Computed values

formula & symmetry & system & functional & remark & result \\
\hline
IrO$_{8}$Pt$_{2}$Rh & Immm & - & PBE & - & mean distance from Ir to its 6 nearest neighbours 1.990 Å \\
CGeSi$_{2}$ & R3m & - & optB86b-vdW & - & density of states within about 0.2 eV of the Fermi level 0.225 states/eV per atom; mean Fermi velocity 7.713 10⁵ m/s \\
Cu3HfSb2 & P4mm & - & PBE & - & volume 19 Å³/atom \\
AlAs$_{12}$Ga$_{2}$In$_{9}$ & Cm & - & PBE & - & density 5.158 g/cm³; mean distance to the nearest neighbour 2.603 Å; lattice constant a 7.447 Å; lattice constant b 12.90 Å; lattice constant c 14.29 Å; β of the conventional cell 100.0 ° \\
GaN$_{3}$ScY & P3m1 & N$_{\mathrm{i}}$ (q = 0) defect, supercell size: 24 atoms & WC & - & theoretical gap between filled and empty levels 0.000 eV \\
O$_{6}$RuSnSr$_{2}$ & I4/m & - & MACE-MPA-0 (machine-learned potential) & - & volume 13 Å³/atom \\
As$_{2}$Ga$_{3}$Sb & P3m1 & (11$\bar{2}$0) slab, film thickness 8.2 Å & PBEsol & - & surface energy 0.6 J/m2 \\
Ga$_{2}$Te$_{3}$ & R$\bar{3}$m & (11$\bar{2}$0) slab, film thickness 6.1 Å & PBEsol & - & work function 4.9 eV \\
WC-type MoP & - & (11$\bar{2}$0) slab, film thickness 11.3 Å & LDA & - & work function 4.9 eV \\
MoS$_{3}$SeW & Cm & 2D sheet, 1L & r2SCAN & doubtful & electron affinity 3.7 eV \\
B20 NiSi & - & (001) slab, film thickness 4.5 Å & PBE & - & density of states within about 0.2 eV of the Fermi level 0.399 states/eV per atom \\
Co$_{2}$Fe$_{3}$Pt & P2/m & (100) slab, film thickness 6.3 Å & PBEsol & doubtful: it includes the strain energy of another functional's geometry & surface energy 2.7 J/m2 \\
beta-NTa$_{2}$ & - & - & PBEsol & - & density of states within about 0.2 eV of the Fermi level 0.347 states/eV per atom \\
Ga$_{2}$La & Imma & (001) slab, film thickness 4.2 Å & r2SCAN+D3(BJ) & - & work function 2.9 eV \\
CoCu & P6$_{3}$/mmc & - & PBEsol & - & energy of formation 0.2 eV/atom \\
L10 AuCu & - & (110) slab, film thickness 8.0 Å & r2SCAN & doubtful: it includes the strain energy of another functional's geometry & surface energy 1.3 J/m2 \\